Within r²SCAN, a (110)-oriented surface of Mg₃RhCu₂ (No. 123) (4.4 Å film) is found to have a work function of 3.5 eV.

Within r²SCAN, the (100) surface of ZrSbSe (Immm) (5.6 Å film) is found to have a work function of 3.5 eV.

A (11-20)-oriented surface of La₂BiTe (No. 166) (9.2 Å film) was studied in r²SCAN, where its work function equals 3.1 eV.

Within mBEEF, a (111)-oriented surface of Cs₂TcBr₆ (No. 225) (12.1 Å film) is found to have a work function of 5.4 eV.

A (11-20)-oriented film of CaPtAl₂ (about 9 Å thick (on the ordered crystal's own axes), with In for the outermost Al) was studied in HISS, where its work function equals 3.9 eV.

A (311)-oriented surface of L12-ordered Fe₃Pt (6.6 Å film) was studied in N12, where its work function equals 4.2 eV.

A (001)-oriented surface of YAl (No. 63) (8.8 Å film) was studied in rev-vdW-DF2, where its work function equals 3.7 eV.

A (11-20) film of LaCrAs2 (about 8 Å thick (on the ordered crystal's own axes)) was studied in HSE, where its work function equals 3.6 eV.

Within GGA-PBEsol, a (10-10)-oriented surface of MgLaCu₂ (No. 194) (7.9 Å film) is found to have a work function of 3.1 eV.

The (100) surface of UGeTe (I4/mmm) (4.1 Å film) was studied in LDA, where its work function equals 4.7 eV.

Within GGA-PBEsol, a (010)-oriented surface of Ti₂Mo₃Si₃ (No. 72) (9.7 Å film) is found to have a work function of 4.6 eV.

Within HISS+SOC, a (100)-oriented surface of Nb₂Pd (No. 69) (3.6 Å film) is found to have a work function of 3.9 eV.